| crystal | symmetry | system | functional | result |
|---|---|---|---|---|
| PaPt3 | P63/mmc | (0001) surface, 7.5 Å film | DFT (r2SCAN) | electronic density of states near the Fermi level (within about 0.2 eV) 0.928 states/eV per atom |
| MnPtSb | F-43m | (110) surface, 8.8 Å film | DFT (r2SCAN) | electronic density of states near the Fermi level (within about 0.2 eV) 0.417 states/eV per atom; spin polarization around the Fermi energy 19.72 %; maximum spin magnetic moment on a single atom 4.213 μ_B |